Calculated properties

Crystal; System; Method; Remark; ν̃_harm [cm-1]
α-cristobalite SiO2(101) with 4.9 single silanols per nm²; band of the bend of OH bonded to Hf and Si (one mode per cell) at the reacting site before the step O-HfCl3* + H2Se → O-HfCl2(SeH)* + HCl (earlier: HfCl4 binds at O-H and loses Cl as HCl), 1.6 nm² cell; DFT (PBEsol); such values missed their lab check in r2SCAN+rVV10; 1142